Computed values

compound; symmetry; system; method; remark; result
Zr3FeCu; C2/m, monoclinic; (100) surface plane, 7.8 Å film; HSE06 hybrid DFT; -; D(E) averaged from about 0.2 eV below to about 0.2 eV above E_F 0.726 states/eV per atom
lead selenide; P-3m1, trigonal; neutral Pb vacancy defect, 36-atom cell, Pb-rich; mBEEF; doubtful: it includes the strain energy of another functional's geometry; E_form 1.17 eV
TiCo; Cmcm; (001) surface, 4.0 Å film; r²SCAN+rVV10; -; work function 4.15 eV
tin dioxide; Fd-3m, cubic; (001) surface plane, 6.7 Å film; SevenNet-l3i5 (machine-learned potential); -; E_surf 0.82 J m-2
Ag2TlAlS4; I-4, tetragonal; substitutional In impurity at the Al site, 1 in 4; r2SCAN meta-GGA; -; "lattice parameter along the a axis 5.849 Å; c 11.11 Å; ⟨d_NN⟩ (dopant site, 4-fold coordination) 2.468 Å; atomic volume change ΔΩ/Ω_0 1.832 %"
MgZrGa6; P4/mmm, tetragonal; neutral Mg vacancy defect, 32-atom cell; r²SCAN+SOC; -; D(E) averaged from about 0.4 eV below to about 0.4 eV above E_F 0.346 states/eV per atom
ZrNbIr10; C2/m, monoclinic; -; r²SCAN+rVV10; -; formation energy from the elements -0.43 eV per atom
TaSi2C3; P3m1, trigonal; (11-20) surface plane, 8.5 Å film; DFT-LDA; doubtful: it includes the strain energy of another functional's geometry; E_surf 1.43 J m-2